Simulation summary

Crystal & System & Functional & Remark & Result \\
\hline
($\bar{1}$11) face of monoclinic-phase HfO$_2$ hydroxylated to 2.3 terminal and 2.3 bridging OH nm⁻² with 2.3 coadsorbed H$_2$O nm⁻² & C atom (bonded to 3 H and N; one of 8 alike) of intact adsorbed Hf(NMe2)4, surface coverage 0.76 nm⁻² & r2SCAN+rVV10 & at best metastable, as a reacted form is lower; a bond of the surface opens & C–H bond length 1.10 Å; C–N bond length 1.46 Å; z coordinate relative to the highest non-hydrogen atom of the slab without adsorbate 1.4 Å \\
silylated SiO$_2$ (α-cristobalite, (101) face) with 2.4 –OSi(CH₃)₃ and 2.4 residual OH per nm² & C atom (in a molecule with no bond to the surface; bonded to H, O and C) of intact adsorbed butanal, surface coverage 0.61 nm⁻² & r2SCAN+rVV10 & one of several forms of this termination; at best metastable, as a reacted form is lower & C–H bond length 1.10 Å; C–O bond length 1.22 Å; d_C-C 1.49 Å; z coordinate relative to the highest non-hydrogen atom of the slab without adsorbate -1.3 Å \\
bare Cu(110) & C atom (in C6H5CoO; bonded to H, 2 C and Co, and to Cu of the surface; one of 2 alike) of the adsorbed product of the step CoCp(CO)2 → Co(C5H5)(CO)* + CO*, coverage 0.93 per nm² & r2SCAN+rVV10 & the product may have lower forms & C–H bond length 1.09 Å; min. C-C bond distance 1.42 Å; maximum bond distance r$_{max}$(C–C) 1.45 Å; C–Co bond length 2.17 Å; bond length between adsorbate C and surface Cu 2.25 Å; z coordinate relative to the highest non-hydrogen atom of the slab without adsorbate 2.2 Å \\